Computed values

* NiPdSi in P-62m: r2SCAN formation energy per atom -0.61 eV/atom
* Pd5Ga3 in Pbam: r2SCAN formation energy per atom -0.64 eV/atom
* MgHg2CdTe4 in I-42m: r2SCAN+rVV10 formation energy per atom -0.46 eV/atom
* Ba3TiS5 in I4/mcm: r2SCAN formation energy per atom -2.20 eV/atom
* Sm2GaTe in Cmcm: r2SCAN formation energy per atom -1.22 eV/atom
* Ti2PdCu2 in Immm: r2SCAN formation energy per atom -0.25 eV/atom
* KSrMnO4 in P212121: r2SCAN+U formation energy per atom -2.24 eV/atom
* PtCu6 in R-3m: r2SCAN formation energy per atom -0.05 eV/atom
* Ti5CN4 in R-3m: r2SCAN formation energy per atom -1.77 eV/atom
* Sr2MgN2 in I4/mmm: r2SCAN formation energy per atom -0.64 eV/atom
* Mn2NbS6 in C2/m: r2SCAN+U+rVV10 formation energy per atom -0.77 eV/atom
* LiH2SeI in P21: r2SCAN+D4 formation energy per atom -0.56 eV/atom